Calculated properties

1. near-interfacial C_i defect in the SiO2-on-4H-SiC(11-20) structure, amorphous SiO2 side of interface 1, depth 2.2 Å, bound to 1 O and 1 Si in the +2 charge state, 1 O and 2 Si in the -2 state: r2SCAN (remark: one site in one model; one charge is only metastable; includes a wider rearrangement of the stack; the defect moves or rebonds away from this site; the same calculation in HSE06 missed its lab check) E(+2/+1) − EV in terms of the 4H-SiC valence band edge -0.75 eV
2. Ti(HN(CH3)2)(N(CH3)2)(NH) adsorbed on N/Ti-terminated TiN(100): r2SCAN+rVV10//rev-vdW-DF2 (remark: the same calculation in rev-vdW-DF2 missed its lab check) ΔE_form (ref. Ti(s), CH4(g), NH3(g), H2(g)) 1.34 eV
3. LaLiSn2 (Cmcm), r²SCAN meta-GGA geometry, axes labelled b, a, c from longest to shortest: LAK + Boltzmann transport with a constant mean free path (remark: the same calculation in r2SCAN missed its lab check; so anisotropic that a polycrystal's value can lie far from the mean) normal Hall coefficient at 295 K (low field along a, negative for n-type conduction) -28.8 ×10⁻¹⁰ m³/C, weak-field ordinary Hall coefficient at 295 K with the magnetic field along the b axis 1.80 ×10⁻¹⁰ m³/C, low-field ordinary RH (295 K, H ∥ c) -19.8 ×10⁻¹⁰ m³/C, direction-averaged ordinary low-field Hall coefficient RH at 295 K (negative for electrons) -15.6 ×10⁻¹⁰ m³/C
4. CH4/HfSi(210) adsorption system (Si-terminated surface, crystal axes chosen so that b < c < a): RPBE//rev-vdW-DF2 (remark: the same calculation in rev-vdW-DF2 missed its lab check) adsorption energy (negative values indicate binding) 0.07 eV
5. low-density amorphous InGaZnO4 (5.53 g/cm³), O atom (bonded to 2 In and 1 Ga; 2.82 Å from the defect) at an O vacancy (charge 0; the missing O was bonded to 2 In and 1 Ga; nearest metals In at 1.5 Å, In at 2.0 Å, Ga at 2.9 Å, Ga at 3.2 Å and In at 3.2 Å): r2SCAN (remark: not checked against measurements; a learned potential made the glass; with the core hole its sign may differ) ΔEB(O 1s, initial state) with respect to the pristine-film O average -0.47 eV, defect-induced initial-state shift in the O 1s binding energy of the same atom -0.02 eV
6. H interstitial at the (112)[1-10] symmetric tilt GB in C11b WSi2, A = 0.82 nm² per solute: RPBE (remark: not checked against measurements) segregation energy of the most favorable segregation site, with respect to an interstitial site in bulk WSi2 (negative for binding) -1.05 eV
7. aqueous reaction CH3C(O)OOH + H13FSi9 (SMILES F[Si]12[SiH2][SiH]3[SiH2][SiH]([SiH2][SiH]1[SiH2]3)[SiH2]2) → CH3COOH + H13FOSi9 (SMILES F[Si]12O[SiH2][SiH]3[SiH2][SiH]([SiH2][SiH]1[SiH2]3)[SiH2]2), non-ionized species at 1 mol·L⁻¹ in pure water, solvent not modeled explicitly: LC-ωPBE-D3(BJ)/SMD//B3LYP-D4 (remark: checked against only a few measurements) reaction free energy at 25 °C -503.0 kJ mol⁻¹
8. adsorbed Zn(C2H5)(acac) on the copper (111) surface, acac: acetylacetonate: r2SCAN+rVV10//rev-vdW-DF2 (remark: the same calculation in rev-vdW-DF2 missed its lab check on binding energies) G_ads (harmonic), 10 Pa, 200 °C -0.31 eV, G_ads (harmonic), 10 Pa, 300 °C -0.03 eV, G_ads (harmonic), 10 Pa, 400 °C 0.24 eV
9. a-SiCN:H (39 at.% H, Si36N22C28H54), reaction Si-N + HBr → Si-Br + H-N of one molecule with one Si-N bond, at one 1.77 Å bond picked as typical, with the attacked Si bonded to 1 N and 3 C, and the leaving N to 3 Si at angles of 113° and 119° to the bond, with the molecule beside it, before it reacts: r2SCAN+rVV10 (remark: the glass is a bond-switching model; the molecule is no longer intact at the start) partial charge of the attacked silicon from Bader analysis 2.82 e, net Bader charge on the departing N -2.05 e, atoms-in-molecules (AIM) net charge of the molecule's bromine -0.75 e, Bader charge on the transferred H atom 0.46 e
10. amorphous mixed oxide of indium, gallium and zinc in the atomic proportions 3:2:1, In atom (bonded to 5 O at 2.07 to 2.18 Å) (the higher in coupling of 2 such), pristine structure from quench run 1: LAK on r2SCAN geometries (remark: such values missed their lab check, which had only other elements; a learned potential made the glass) C_Q(¹¹⁵In) 319 MHz
11. rhombohedral Sb2Te3 (R-3m), C_i: r2SCAN+rVV10 with HSE06 band edges + a hydrogenic model with r2SCAN's band mass (remark: an unsure finite-size correction; a lower state may be missing; spin-orbit coupling matters here, and is left out; this method missed its lab check) transition level ε(0/-) measured from the VBM 0.00 eV, transition level ε(0/-) measured down from the CBM 0.43 eV, transition level ε(-/2-) measured from the VBM 0.00 eV, transition level ε(-/2-) measured down from the CBM 0.43 eV
12. the gas-phase dissociative electron attachment e⁻ + SnMe3(SiCl3) → SnMe2(SiCl3) + CH3⁻: r2SCAN-D4//ωB97X-D3(BJ) (remark: not checked against measurements) reaction threshold energy from thermochemistry at 0 K 2.76 eV
13. methylated amorphous SiO2 (a model of SiOCH), with 2.8 Si-CH3 and 1.4 OH per nm², tricarbonyl(trimethylenemethane)ruthenium adsorbed, 1.45 nm² cell: r2SCAN+rVV10 (remark: one patch of a glass that a learned potential made; the slab may have a lower form) minimum interatomic distance between O of the adsorbed molecule and H of the substrate surface 2.10 Å, net Bader charge of the adsorbed molecule 0.00 e
14. HfZrO4 (Pc), W on Hf's site next to interstitial O, polar orthorhombic phase, Hf and Zr in alternate (001) planes, charge +2, on the O site with 2 Zr at 2.04 to 2.16 Å and 1 Hf at 2.13 Å, atom: O with 1 O at 1.44 Å, 2 Zr at 2.11 to 2.15 Å and 1 Hf at 2.70 Å, part of the defect: HSE06 ΔSCF on r2SCAN geometries (remark: such values missed their lab check) O 1s XPS chemical shift vs. the mean of all oxygen sites in the defect-free crystal 2.74 eV
15. gas-phase reaction PCl2 → PCl + Cl: a collision-limit estimate on ωB97M-V//PBE0-D3(BJ) (remark: not checked against measurements) log10 of an upper bound on the high-pressure rate constant in s⁻¹ at 200 °C -20.7, log10 of an upper bound on the high-pressure rate constant in s⁻¹ at 300 °C -14.4, log10 of an upper bound on the high-pressure rate constant in s⁻¹ at 400 °C -9.9
16. the aqueous equilibrium [Ru(C2H3N3)(H2O)5]³⁺ + C2H3N3 ⇌ [Ru(C2H3N3)2(H2O)4]³⁺ + H2O, ligand, in any protonation state: 1,2,4-triazole: ωB97M-V/SMD//B3LYP-D4 with no outer waters (remark: this method missed its lab check; the method's mean absolute error on like measurements is 8.1 log units) log K for binding at 25 °C 8.3, ΔG°_rxn(25 °C) -47.5 kJ mol⁻¹